Calculated properties

Crystal; Symmetry; Method; Remark; Result; experiment
AuCu3-type ScIn3; -; phonons alone in PBEsol, at 300 K; -; 300 K mean free path of conduction electrons 8.6 nm; -
Cs3Cd2I2Br5; #139; HSE; -; calculated smallest direct gap 2.64 eV; -
TaO2F; #152; r²SCAN; without LO-TO splitting; highest Γ-point phonon frequency 1022 cm⁻¹; -
ZnS; P42/mnm; HSE; -; net spin moment 0.00 μB/atom; -
rock-salt HgO; -; r²SCAN with spin-orbit coupling; -; signed inversion gap at the r2SCAN level (positive if normal, negative if inverted) -0.31 eV; -
PbIn2S4; Fd-3m; r²SCAN+rVV10; -; net spin moment 0.00 μB/atom; -
AuCl; #141; HSE; -; calculated smallest direct gap 2.14 eV; -
half-Heusler MgCuBi; -; r²SCAN+rVV10; -; "plasma energy (minimum over polarisation directions) 3.32 eV; solar absorptance of a flat surface 50 %; Q_LSP (−ε′/ε″) at 250 nm 0.74; intermediate principal plasma energy normalized to the largest 1"; -
ScOCl; #63; r²SCAN; -; net spin moment 0.00 μB/atom; -
Rb2AgPdCl5; #65; a calculation of effective masses (r²SCAN on HSE06's structure, without spin-orbit coupling); -; "separation ΔE between the top valence band and the next lower band at the hole band edge 0.77 eV; minimum CB to CB+1 separation ΔE_min around the CBM 1.57 eV; closest approach in energy of the top valence band to the next lower band around the VBM 0.62 eV; r2SCAN DOS effective mass of the heavier carrier (electron or hole) 8.35 m_0"; -
Bi2MgTiO6; P21/c; r²SCAN; -; "electronic part of the relative permittivity (εel) 6.53; lowest optical phonon frequency -45 cm⁻¹; highest zone-centre vibrational frequency including the LO shift 663 cm⁻¹"; -
defect chalcopyrite CdIn2Se4; #82; r²SCAN+rVV10 with independent particles and r²SCAN+rVV10's gap, where absorption reaches 1 per μm; -; photon energy at α = 1 × 10⁴ cm⁻¹ 1.46 eV; -
AcCuOS; #67; r²SCAN+D4; -; atomic volume 19.3 Å^3/atom; -
alpha-MoO3·H2O; -; r²SCAN+D4; -; net spin moment 0.00 μB/atom; -
Nb3HTe2; #44; r²SCAN+rVV10, from the Fermi surface; -; mean intraband plasma frequency 3.26 eV; -
MgInCl3; #221; r²SCAN+rVV10 with independent particles and G0W0's gap, at long wavelengths; -; "IPA birefringence Δn(0) in the static limit 0.000; long-wavelength refractive index (IPA) 1.87"; -
NaAu2P; #141; r²SCAN; -; electronic part of the relative permittivity (εel) 9.76; -
Li2TiBr6; #162; r²SCAN+rVV10; -; "crystallographic density Dx 4.13 g/cm3; energy relative to competing phases 56 meV atom⁻¹; cohesive energy 3.35 eV per atom"; -
Mg3ZnO4; #139; r²SCAN; -; "separation ΔE between the top valence band and the next lower band at the hole band edge 0.78 eV; minimum CB to CB+1 separation ΔE_min around the CBM 4.62 eV; closest approach in energy of the top valence band to the next lower band around the VBM 0.70 eV"; -
Mg2Ti3O8; #12; r²SCAN; -; calculated smallest direct gap 3.20 eV; -
ScGe2; #63; r²SCAN, for the best-conducting or the mean polarisation; -; ħω_p of the lowest plasmon (most conductive polarisation or polarisation average) 16.73 eV; -
LiBiS2; #166; r²SCAN; -; "highest hole effective mass in any crystal direction 1.48 m_0; separation ΔE between the top valence band and the next lower band at the hole band edge 1.12 eV; minimum CB to CB+1 separation ΔE_min around the CBM 0.93 eV; closest approach in energy of the top valence band to the next lower band around the VBM 0.96 eV; energy of the lowest opposite-spin conduction state above the conduction band minimum 0.00 eV; splitting between the spin-up and spin-down valence band maxima 0.00 eV"; -
Ti3WRe; #160; r²SCAN; -; net spin moment 0.07 μB/atom; -
YbCd2; #194; isotropic Eliashberg theory in PBEsol; -; Tc (isotropic Migdal–Eliashberg) 0.0 K; -
Mo3Be; Pm-3n; r²SCAN+rVV10; -; "crystallographic density Dx 8.85 g/cm3; cohesive energy 5.46 eV per atom; total DOS at the Fermi energy 0.755 per eV per atom"; density 8.425 g/cm³ (X-ray density)
NaI; #194; DD-RSH-CAM with spin-orbit coupling; -; calculated Eg 5.75 eV; NaI (Fm-3m): band gap 5.8 eV
LaAl2Si2; #164; GGA-PBEsol; -; electron-phonon resistivity at 300 K 19.1 μΩ cm; -
As2S3; #36; r²SCAN+rVV10; -; net spin moment 0.00 μB/atom; -
Li2ZrBr6; P-31m; r²SCAN, of the electrons alone; -; "optical anisotropy Δn 0.094; refr. index 1.932"; -
Co3AuN; Pm-3m; GGA-PBEsol; -; "ρph(300 K) along the most conductive axis 19.63 μΩ cm; average phonon-limited current spin polarization 27 %; magnitude of the mean phonon-limited current spin polarization 27 %; phonon-limited current spin polarization P, maximized over direction 27 %"; -
MgThTe3; Cmcm; r²SCAN; -; atomic volume 30.8 Å^3/atom; -
CsLi2PS4; I-42m; r²SCAN; -; calculated smallest direct gap 2.90 eV; -